Calculated properties

PBE+D3(BJ) gives NbWS2Se2 (P-6m2) (+3% biaxial strain in the (0001) plane) an electronic DOS in a window of about ±0.2 eV centered on the Fermi energy of 0.454 states/eV per atom, an E_strain of 23.22 meV/atom and a direction-averaged in-plane stress σip (positive for tension) of 6.426 GPa.
WC gives Al2Cu (P-3m1) an electronic DOS in a window of about ±0.2 eV centered on the Fermi energy of 0.244 states/eV per atom and an average band velocity magnitude at EF of 10.06 10⁵ m/s.